DFT results

We ran r2SCAN on the (110) surface of Mg5La4Y (P4/mmm) (11.0 Å film) (remark: doubtful) and found that its DOS near EF (about ±0.2 eV) is 1.132 states/eV per atom.

When a SrPdSi(001) slab (P213) (film thickness 13.0 Å) is calculated with HSE06, the DOS near EF (about ±0.2 eV) is 0.394 states/eV per atom.

When the (11-20) surface of SrAu2Ga (P63/mmc) (11.3 Å film) is calculated with r2SCAN+SOC (remark: doubtful), the DOS near EF (about ±0.2 eV) is 0.544 states/eV per atom.

We ran HSE03+SOC on TaWCr2 (Fm-3m) and found that its DOS near EF (about ±0.2 eV) is 0.444 states/eV per atom and its Fermi-surface average of vF is 5.412 10⁵ m/s.

When an AgAl3(100) slab (Pmmn) (film thickness 7.3 Å) is calculated with OFR2 (remark: doubtful), the DOS near EF (about ±0.2 eV) is 0.256 states/eV per atom.

We ran MS0 on the (11-20) surface of Mg7In2 (P-31m) (8.3 Å film) (remark: doubtful: the cells may differ in a second way, such as a distortion that only some of them made, so their differences needn't come from the stated change) and found that its DOS near EF (about ±0.2 eV) is 0.335 states/eV per atom.

We ran r2SCAN on the (100) surface of HfWSi (Pnma) (10.3 Å film) and found that its DOS near EF (about ±0.2 eV) is 0.551 states/eV per atom.

When Sr2LaAg6 (P6/mmm) is calculated with HISS, the DOS near EF (about ±0.2 eV) is 0.428 states/eV per atom.

We ran BEEF-vdW on a Cu2ZrTe3(001) slab (C2/m) (film thickness 21.4 Å) and found that its DOS near EF (about ±0.2 eV) is 0.088 states/eV per atom.

We ran HSE06 on a hcp barium metal(0001) slab (film thickness 3.6 Å) and found that its DOS near EF (about ±0.2 eV) is 3.340 states/eV per atom.

We ran r2SCAN+D3(BJ) on a two-dimensional (2D) nanosheet of V2CAs2 (R-3m) (1L) and found that its DOS near EF (about ±0.2 eV) is 0.641 states/eV per atom.

We ran HSE06 on the (11-20) surface of Mg3Hf2 (R-3m) (9.5 Å film) and found that its DOS near EF (about ±0.2 eV) is 0.576 states/eV per atom.

When a LaPdGe2(001) slab (Cmcm) (film thickness 4.4 Å) is calculated with r2SCAN+D3(BJ), the DOS near EF (about ±0.2 eV) is 0.790 states/eV per atom.

When the (10-10) surface of LaScNi2Ga2 (P-3m1) (7.4 Å film) is calculated with r2SCAN (remark: doubtful: the cells may differ in a second way, such as a distortion that only some of them made, so their differences needn't come from the stated change), the DOS near EF (about ±0.2 eV) is 0.590 states/eV per atom.

We ran r2SCAN on Sc3RuRh2Ga3 (P-62m) and found that its DOS near EF (about ±0.2 eV) is 0.714 states/eV per atom.

When a Fe4CoAl(110) slab (P4/mmm) (film thickness 7.9 Å) is calculated with r2SCAN, the DOS near EF (about ±0.2 eV) is 0.583 states/eV per atom, the spin polarization around the Fermi energy is -47.55 % and the maximum local spin moment is 2.994 μB.